[PBEsol, on the structure from r²SCAN+rVV10] Ti₂Si₂O₇ (#12): PBEsol high-frequency dielectric constant = 7.55
[PBEsol, on the structure from PBE0] Nb₂CaO₄ (#57): PBEsol high-frequency dielectric constant = 8.27